Simulation summary

## Na₃Ca₃AlP₄(213̄0) surface (P6₃mc, #186), terminated by Na (out of NaCa) over Ca, Na (out of NaAlP), P, P, Ca, Na, P, AlP (out of NaAlP), Ca (out of NaCa) and NaCa
DFT-r2SCAN results
surface energy per unit area: 0.62 J m⁻²

## Ga₇Te₁₀(011̄2) surface (R32, #155), terminated by Ga over Ga and Te
r2SCAN+rVV10 results
surface energy per unit area: 0.57 J m⁻²

## wolframite-type magnesium molybdate(010) surface, terminated by 2 O over Mg
DFT-r2SCAN results
surface energy per unit area: 0.59 J m⁻²

## Na₂CuV₂O₄F₆·2H₂O(100) surface (P2₁/c, #14), terminated by F over Na
DFT-r2SCAN results
surface energy per unit area: 0.45 J m⁻²

## chromic fluoride(011̄2) surface (R3̄c, #167), terminated by half a plane of F over F and Cr
r2SCAN+U results
surface energy per unit area: 0.99 J m⁻²

## HfGe(111) surface (Fm3̄m, #225), terminated by half a plane of Hf over Ge
DFT-r2SCAN results
surface energy per unit area: 2.39 J m⁻²

## NbNiP₂(101) surface (Pnma, #62), terminated by NiP over Ni
DFT-r2SCAN results
surface energy per unit area: 1.77 J m⁻²

## MgCd₄Te₅(1110) surface (I4̄m2, #119), terminated by MgCd₄Te₅ over MgCd₄Te₅
r2SCAN+rVV10 results
surface energy per unit area: 0.39 J m⁻²

## Sc5Sb4Te (I4/m), (110) surface, ending in half a plane of ScTe over ScSb
r2SCAN+rVV10 results
surface energy per unit area: 0.99 J m⁻²

## CaMn₄Si₅O₁₅(11̄1) surface (P1̄, #2), terminated by O over Mn (out of MnSiO₂), O (out of MnO), Mn (out of MnO), SiO₂ (out of MnSiO₂), O and O
r2SCAN+U results
surface energy per unit area: 0.86 J m⁻²

## NdCuSi (P63/mmc), (0001) surface, ending in half a plane of Nd over CuSi
DFT-r2SCAN results
surface energy per unit area: 1.54 J m⁻²

## CoTi₂O₂(PO₄)₂(101̄) surface (P2₁/c, #14), terminated by O over O, O, half a plane of P, O, O and Ti
r2SCAN+U results
surface energy per unit area: 1.25 J m⁻²

## Sc₃Au₂Ga₄(001) surface (C2/m, #12), terminated by Ga over Sc
DFT-r2SCAN results
surface energy per unit area: 1.13 J m⁻²

## Zr₆Pd₇Al₁₆(100) surface (Fm3̄m, #225), terminated by half a plane of Pd over Zr
DFT-r2SCAN results
surface energy per unit area: 1.86 J m⁻²

## CaCuCrS₃(100) surface (P2₁/m, #11), terminated by Cu over S
DFT-r2SCAN results
surface energy per unit area: 0.62 J m⁻²

## L21 Ru₂FeSn(111) surface, terminated by half a plane of Fe over Ru
DFT-r2SCAN results
surface energy per unit area: 2.48 J m⁻²